Calculated properties

DD-PBE0 on HSE06 geometries gives B on Si's site next to Zn on Si's site in diamond cubic Si in Fd-3m (charge 0, spin 1/2, about Cs symmetry, nucleus: Si with 4 Si at 2.35 to 2.37 Å, 2.35 Å from the atom with the most spin, mean of 2 alike) (remark: the ground state is unsure; probably depends on the cell's size) a ∫(ρ↑ − ρ↓) dV over the atom's Voronoi cell of 0.034 electrons.